Simulation summary

| Compound | Symmetry | System | Theory | Remark | Result |
|---|---|---|---|---|---|
| tetragonal Nd2CuO4 | No. 139 | - | DFT-PBE | doubtful | density of states within about 0.2 eV of the Fermi level 0.298 states/eV per atom; spin polarisation near the Fermi level 49.21 % |
| tetragonal SrPbTi2O6 | No. 123 | under biaxial strain of +2.4% in the (001) plane, other dimensions fixed | RPBE | doubtful | mean electron mass 0.69 electron masses |
| orthorhombic Ni2In3Al | No. 65 | - | DFT-PBEsol | - | density 7.455 g/cm³; mean distance to the nearest neighbour 2.534 Å; lattice constant a 8.478 Å; lattice constant b 12.04 Å; lattice constant c 4.268 Å; mean distance from the Ni site to its 8 nearest neighbours 2.606 Å |
| tetragonal InSnTe2 | No. 123 | +1% (001) biaxial strain | TPSS | - | volume 32.0 Å³ per atom |
| orthorhombic CdPbZr2S6 | No. 25 | - | HSE06@PBE | - | theoretical smallest direct gap 1.818 eV |
| trigonal NbMo3C2N2 | No. 156 | uniaxial [11-20] strain of +1.6% | optB86b-vdW | - | density of states within about 0.2 eV of the Fermi level 0.352 states/eV per atom |
| trigonal In2AlN3 | No. 164 | external pressure of 4 GPa | GW (G0W0@PBE) | - | theoretical band gap 1.77 eV |
| orthorhombic Al4PSb2As | No. 25 | - | DFT-PBEsol | - | theoretical smallest direct gap 0.558 eV |
| cubic ZnCd3Te4 | No. 215 | uniaxially strained by -3.6% along [110], zero transverse strain | MACE-MPA-0 (machine-learned potential) | - | lowest optical phonon at the zone centre (negative if imaginary) 28.01 cm⁻¹ |
| monoclinic NbMoS4 | No. 8 | - | r²SCAN+rVV10+SOC | doubtful: it includes the strain energy of another functional's geometry | energy of formation -1.17 eV per atom |
| hexagonal WMoN2 | No. 194 | - | DFT (r2SCAN) | - | density of states within about 0.2 eV of the Fermi level 0.328 states/eV per atom |
| trigonal TiSi5C6 | No. 156 | - | PET-OMat-S (machine-learned potential) | - | energy of formation -0.19 eV per atom |